Measurements on NbCo2Al (Fm-3m) find a saturation moment per atom of 0.338 μB (at 4.2 or 5 K). DFT-PBEsol gives Heusler NbCo2Al [Fm-3m, cubic] (spiral order, spins rotating in 120° steps) a magnetic moment of 0.0 Bohr magnetons per atom.
optB86b-vdW predicts that orthorhombic Sr2Mn4Si3Ge [Amm2, orthorhombic] has a magnetic moment of 0.8 Bohr magnetons per atom.
DFT-HSE06 predicts that cubic VF3 (vanadium trifluoride) [Pm-3m, cubic] (↑↑ spin arrangement) has a magnetic moment of 0.5 Bohr magnetons per atom.
TPSS gives FeRhPd2 [P4/mmm] (on the lattice of FeRhNi2) a magnetic moment of 1.0 Bohr magnetons per atom.
DFT (LDA) gives La2MnCo3P4 [P-4m2] (on the lattice of La2MnIr3P4) a magnetic moment of 0.2 Bohr magnetons per atom.
optB88-vdW gives trigonal FeRh2Pt3 [P3m1, trigonal] a magnetic moment of 0.4 Bohr magnetons per atom.
Experimentally, FeF2 (amorphous) has a saturation moment per atom of 1.3 μB (film, approximate; saturated at high field, below 21 K, magnetization). DFT-HSE06 gives tetragonal FeF2 (iron difluoride) [I4/mmm, tetragonal] a magnetic moment of 0.0 Bohr magnetons per atom.
MS-PBEl gives monoclinic IrNi5 [C2/m, monoclinic] a magnetic moment of 0.7 Bohr magnetons per atom.
DFT-PBEsol predicts that tetragonal NbMnNi2 [I4/mmm, tetragonal] has a magnetic moment of 0.6 Bohr magnetons per atom.
WC gives tetragonal Mn2NiIn3 [P4/mmm, tetragonal] a magnetic moment of 1.0 Bohr magnetons per atom.
DFT-r2SCAN gives monoclinic MnCuSi [Cm, monoclinic] a magnetic moment of 0.5 Bohr magnetons per atom.
MS1 gives orthorhombic TaMnNi5Rh [Pmmm, orthorhombic] a magnetic moment of 0.7 Bohr magnetons per atom.
DFT-PBEsol gives tetragonal BaScTi2O6 [P4/mmm, tetragonal] a magnetic moment of 0.0 Bohr magnetons per atom.
When GdCuSi (AlB2 type, P6/mmm) is measured, the saturation moment per atom is 2.3 μB. mBEEF gives hexagonal GdCuSi [P63/mmc, hexagonal] a magnetic moment of 2.4 Bohr magnetons per atom.
DFT-HSE06 predicts that trigonal NaMnVF6 [P312, trigonal] has a magnetic moment of 0.8 Bohr magnetons per atom.
vdW-DF-C09 gives monoclinic MnCrF5 [C2/c, monoclinic] a magnetic moment of 1.1 Bohr magnetons per atom.